We ran hybrid DFT (HSE06) on LaAsTe in Pnma and found that its theoretical minimum direct energy gap is 0.47 eV and its theoretical fundamental gap including spin–orbit effects is 0.39 eV.

When La2AlRhO6 in P21/c is calculated with DFT (r2SCAN), the theoretical minimum direct energy gap is 2.00 eV.

When YBiS₃ in Pnma, #62 is calculated with hybrid DFT (HSE06), the theoretical band gap E_g is 2.35 eV.

We ran DFT (r2SCAN) on B20 RuGe in P2₁3, #198 (elements: metals) and found that its formation energy of the most stable exchange antisite pair is 2.65 eV.

When the (110) surface plane of arsenopyrite-type cobalt diantimonide (nonmagnetic calculation) is calculated with DFT (r2SCAN), the vacuum work function is 4.69 eV.

When Cs₆MgGe₈ in Pa-3, #205 is calculated with DFT (r2SCAN), the theoretical band gap E_g is 1.82 eV.

When the (113) surface of ScW3B4 in Amm2 is calculated with DFT (r2SCAN), the surface energy per unit area is 3.06 J/m2.

We ran DFT (r2SCAN) on LuInF6 in P21/m and found that its net magnetic moment μ is 0.00 μB/atom.

We ran r2SCAN+D4 on Ga2SiS2 in P-3m1 and found that its E_form is -0.60 eV per atom.

We ran DFT (r2SCAN) on the (100) surface of BaPdPtIn2 in P4/nmm and found that its vacuum work function is 3.51 eV.

When the (0001) surface plane of barium orthovanadate in R-3m, #166 is calculated with DFT (r2SCAN), the ionization potential (IP) is 4.72 eV.

When Cs₇Zn₁₂InSe₁₆ in P1, #1 is calculated with hybrid DFT (HSE06), the theoretical band gap E_g is 3.07 eV.